tin carbide SnC (R-3m) | PET-OMat-S (machine-learned potential) | VRH shear modulus G: 60.19 GPa | VRH-averaged elastic modulus E: 149.7 GPa | elastic constant C11: 206.4 GPa | elastic constant C12: 56.00 GPa | elastic constant C13: 28.17 GPa | elastic constant C33: 238.2 GPa
Hf4S6TeSe (Pm) | r2SCAN+rVV10 | electronic density of states near the Fermi level (within about 0.4 eV): 0.071 states/eV per atom
gallium selenide GaSe (C2/m) | r2SCAN+D3(BJ) | lowest zone-center optical phonon frequency (negative if imaginary): 97.53 cm⁻¹
Sr2PdO3 (Immm), +2% uniaxial strain along [001] | PET-OMat-S+D3(BJ) (machine-learned potential) | lowest zone-center optical phonon frequency (negative if imaginary): -145.4 cm⁻¹
In4PAs2Sb (Cm) | DFT (PBEsol) | E_form: -0.15 eV/atom
Mg3Sb2 (P-3m1) | DFT (PBE) | density ρ: 3.948 g/cm³ | average nearest-neighbour interatomic distance: 2.904 Å | lattice constant a: 4.599 Å | unit-cell parameter c: 7.265 Å | mean distance between the antimony site and the 7 closest atoms: 2.981 Å; vs experiment: density = 4.088 g/cm³ (298 K), a = 4.573, c = 7.229 Å (D5_2)
MoTe4Br, sheet, +2% uniaxial strain in its plane, at right angles to a shortest lattice vector, other dimensions held | DFT (PBE) | calculated lowest direct band-gap energy E_dir: 1.121 eV
K-Ag-Bi compound K2AgBi (Cmcm), +1.5% strain along the [100] axis, no transverse cell relaxation | PET-OMAD-S (machine-learned potential) | strain-induced change in total energy: 0.786 meV/atom | applied uniaxial stress (σ > 0 for tension): 0.469 GPa